First-principles data

crystal	symmetry	system	theory	remark	result
Hf3Au2Al	Fd-3m	silver substituting for gold, 1 in 8	vdW-DF-cx	-	calculated HOMO-LUMO gap 0.000 eV
GaAl6Sb7	R3m	neutral Sb vacancy (site 7 of 7), 42-atom cell	sX-LDA	-	calculated HOMO-LUMO gap 0.000 eV
In2GaSb3	P2_1	cadmium substituting for gallium, 1 in 4	HSE06	-	calculated HOMO-LUMO gap 0.000 eV
ordered WSSe0.5Te0.5	P3m1	antimony substituting for tellurium (site 1 of 2), 1 in 8	HSE06	-	calculated HOMO-LUMO gap 0.000 eV
Mg6NiO8	Fm-3m	neutral O vacancy (5-fold site), 60-atom cell	DD-r²SCANH	-	calculated HOMO-LUMO gap 2.580 eV
TiS2	I4_1/amd	iodine substituting for sulfur, 1 in 16	PBEsol	-	calculated HOMO-LUMO gap 0.000 eV
CoC6N6H8O2	C2/m	neutral missing hydrogen atom (site 2 of 3), 46-atom cell	HSE06	-	calculated HOMO-LUMO gap 2.225 eV; net spin magnetization integrated over the cell 7 Bohr magnetons; largest on-site spin moment 3.042 Bohr magnetons
Rb6HgS4	P6_3mc	nitrogen substituting for sulfur (8-fold site), 1 in 16	PBEsol	-	calculated HOMO-LUMO gap 0.337 eV
InGa4Al3N8	Cm	Mg substituting for Al (site 3 of 3), 1 in 9	DD-r²SCANH	-	calculated HOMO-LUMO gap 0.000 eV
HfZrS3Te	P2/m	Nb substituting for Hf (4-fold site), 1 in 4	PBEsol	-	calculated HOMO-LUMO gap 0.000 eV
Sc3Cu	Pnma	-	HSE06	-	calculated HOMO-LUMO gap 0.000 eV
Ga3AlP4	P-1	neutral Al-on-P antisite (site 1 of 4), 32-atom cell	r²SCAN+D4	-	calculated HOMO-LUMO gap 0.000 eV
Ga4NPAs2	P-4m2	selenium substituting for arsenic, 1 in 8	SOGGA	-	calculated HOMO-LUMO gap 0.000 eV
ordered In0.8Ga0.2P0.8Sb0.2	Cm	-	HSE06	doubtful: the cell isn't fully relaxed	calculated HOMO-LUMO gap 0.000 eV
ZnO	-	sodium substituting for zinc, 1 in 18	DD-r²SCANH	-	calculated HOMO-LUMO gap 0.000 eV
AgZnGaSe3	Cm	neutral selenium on the silver site, 36-atom cell	OFR2	-	calculated HOMO-LUMO gap 0.000 eV
In5GaP5Sb	Pmm2	Si substituting for P (site 3 of 5), 1 in 20	DD-PBE0	-	calculated HOMO-LUMO gap 0.000 eV; largest on-site spin moment 0.117 Bohr magnetons
Cu2SO5	C2/m	Bi substituting for Cu (4-fold site), 12.5% Bi	HISS	-	calculated HOMO-LUMO gap 2.202 eV; net spin magnetization integrated over the cell 6 Bohr magnetons; largest on-site spin moment 0.805 Bohr magnetons
LaMoO4F	C2/m	phosphorus substituting for oxygen (site 1 of 3), 1 in 16	HSE06	-	calculated HOMO-LUMO gap 1.607 eV; net spin magnetization integrated over the cell 1 Bohr magnetons; largest on-site spin moment 0.350 Bohr magnetons
Mg3BN3	P4/mmm	lithium substituting for magnesium (4-fold site), 1 in 24	HSE06	-	calculated HOMO-LUMO gap 0.000 eV
SnGe6Se3Te4	Cm	indium substituting for tin, 1 in 4	HSE06	-	calculated HOMO-LUMO gap 0.000 eV
Ag2CdSnSe4	Pm	chlorine substituting for selenium (site 1 of 4), 12.5% Cl	HSE06	-	calculated HOMO-LUMO gap 0.000 eV
tetragonal SiS2	I-42d	rhodium substituting for silicon, 1 in 8	HSE06	doubtful: the run may have ended in a false, metastable or unconverged electronic or spin state	calculated HOMO-LUMO gap 0.000 eV
NaBa4B3N6	Im-3m	neutral N interstitial, 28-atom cell	SCAN0	-	calculated HOMO-LUMO gap 3.179 eV; net spin magnetization integrated over the cell 1 Bohr magnetons; largest on-site spin moment 0.358 Bohr magnetons
CsKSb3	Fmmm	neutral antimony self-interstitial, 30-atom cell	HSE06	-	calculated HOMO-LUMO gap 0.000 eV
InAl3B2As6	P1	Ga substituting for Al (site 2 of 3), 1 in 6	r²SCAN+SOC	-	calculated HOMO-LUMO gap 0.063 eV
Cd5ZnSe2Te4	P3m1	Br substituting for Te (site 2 of 4), 1 in 16	PBEsol	-	calculated HOMO-LUMO gap 0.000 eV
In2NP	P3m1	carbon substituting for nitrogen (site 1 of 3), 1 in 9	PBEsol	-	calculated HOMO-LUMO gap 0.000 eV
Cd2HgZn3Se6	P3m1	neutral interstitial hydrogen atom, 36-atom cell	PBEsol	doubtful: the moment doesn't fit the electron count, so bands are partly filled on this k-mesh	calculated HOMO-LUMO gap 0.000 eV
ordered In0.5Al0.5Bi	I-42d	zinc substituting for indium, 1 in 8	vdW-DF3-opt2	-	calculated HOMO-LUMO gap 0.000 eV
ferropseudobrookite (FeTi2O5)	-	-	HSE06	-	calculated HOMO-LUMO gap 1.944 eV; largest on-site spin moment 3.550 Bohr magnetons
Ga5P3As2	Imm2	neutral P vacancy (site 2 of 2), 50-atom cell	DD-r²SCANH	-	calculated HOMO-LUMO gap 0.626 eV; net spin magnetization integrated over the cell 1 Bohr magnetons; largest on-site spin moment 0.180 Bohr magnetons